First-principles data

## MnFe2Co (I4/mmm)
r²SCAN results
largest atomic moment: 3.55 μB
magnetisation: 0.69 T
size of the spin polarisation at Fermi level: 34 %
lead of parallel spins over the best other order: -36 meV per magnetic atom

## B1 Ga1 N2 (Pna2<sub>1</sub>)
r²SCAN results
density: 5.44 g/cm³
energy above competing phases: 210 meV/atom
cohesive energy: 5.46 eV/atom

## Cu<sub>6</sub>InP<sub>3</sub> (copper indium phosphide) (R3m)
r²SCAN+rVV10 results
density: 6.62 g/cm³
energy above competing phases: 107 meV/atom
cohesive energy: 3.84 eV/atom
states at Fermi level: 0.16 per eV per atom

## Al1 Be1 O8 P1 Si1 V1 (P3)
r²SCAN+U results
calculated band gap: 2.74 eV